Calculated properties

RPBE ΔSCF on r²SCAN+rVV10 geometries gives a surface Ru atom (bonded to 2 H, 6 Al and 4 Ru, and to B of the adsorbate; 0.3 Å above the adsorbate-free surface's top heavy atom) beside intact adsorbed B2H6 on clean (110) surface of RuAl (adsorption density 1.00 nm⁻²) (remark: its lab check passed, but had no case like this; at best metastable, as a reacted form is lower) a Ru 3d5/2 relative binding energy (substrate line set to zero) of 0.44 eV.